Computed values

We ran r2SCAN+rVV10 on RbC2N2I3 [No. 59] and found that its VB1–VB2 splitting is 0.00 eV.

We ran r2SCAN on Au4InAl [No. 11] and found that its enthalpy of formation is -0.20 eV atom⁻¹.

We ran r2SCAN on CaYZn4 [Immm] and found that its absorption cross section per unit volume of a small sphere in water from 400 to 700 nm is 39 μm²/μm³ and its absorption cross section per unit volume of a small sphere in water from 700 to 1350 nm is 4.0 μm²/μm³.

We ran r2SCAN on Mg3CuAg4 [No. 139] and found that its dNN(Cu–Ag) is 2.76 Å and its dNN(Mg–Ag) is 2.76 Å.

When CsZnF4 [No. 15] is calculated with r2SCAN, the separation of the two highest valence bands in the VBM spin channel is 0.00 eV.

We ran r2SCAN on Ba2InAlO5 [No. 74] and found that its effective hole mass parallel to a is 0.40 m_0 and its c-axis hole mass mh,c is 0.62 m_0.

We ran r2SCAN on Hf2NbPt [P4/mmm] and found that its modulus of the niobium nuclear quadrupole coupling e²Qq/h is 70.5 MHz and its highest NQR transition frequency for Nb is 11.8 MHz.

We ran r2SCAN on ScZr2Ru [No. 71] and found that its imaginary part of the interband dielectric function at 3 eV is 17 and its imaginary part of the interband dielectric function at 5 eV is 11.

We ran r2SCAN on La2FeIr4P3 [No. 115] and found that its La 5d PDOS at EF (states/eV/La atom) is 0.35, its La 4f PDOS at EF (states/eV/La atom) is 0.075, its Fe 3d PDOS at EF (states/eV/Fe atom) is 0.44, its Ir 5d PDOS at EF (states/eV/Ir atom) is 0.24 and its P 3p PDOS at EF (states/eV/P atom) is 0.15.

We ran r2SCAN+rVV10 on In2RuI8 [C2/m] and found that its VB1–VB2 splitting is 0.04 eV.

We ran r2SCAN on Cr2Ru2N [No. 166] and found that its mean Cr Bader volume is 8.9 Å^3, its mean Ru Bader volume is 14.9 Å^3 and its mean N Bader volume is 8.6 Å^3.

We ran r2SCAN on La3Pd4Ga2 [No. 12] and found that its volume is 22.2 A^3/atom.

When C8H10N2OS [No. 2] is calculated with r2SCAN+rVV10 shifted to the HSE06 gap, the direct absorption onset at α = 1 μm⁻¹ is 4.44 eV, the calculated E_onset − Eg is 0.09 eV, the direct absorption onset at α = 10 μm⁻¹ is 4.48 eV, the absorption coefficient at 589 nm from direct transitions is 0.00 per μm and the limiting efficiency of a 0.5-micrometre-thick solar cell based on the direct absorption spectrum is 0.0 %.

We ran r2SCAN shifted to the HSE06 gap on Li3TbY2Se6 [C2/m] and found that its static index of refraction (electronic only) is 2.46, its high-frequency dielectric constant is 6.04, its n(589 nm) is 2.63, its long-wavelength birefringence is 0.100, its birefringence (λ = 589 nm) is 0.136 and its direct absorption onset at α = 1 μm⁻¹ is 3.51 eV.

When MnVSe4 [No. 12] is calculated with r2SCAN+rVV10, the mean Mn Bader volume is 10.2 Å^3, the mean V Bader volume is 9.9 Å^3 and the mean Se Bader volume is 26.1 Å^3.

When MnFeIrGa [No. 216] is calculated with r2SCAN, the magnitude of the Mn spin magnetic moment with spin-orbit coupling is 3.44 Bohr magnetons and the magnitude of the Fe spin magnetic moment with spin-orbit coupling is 2.29 Bohr magnetons.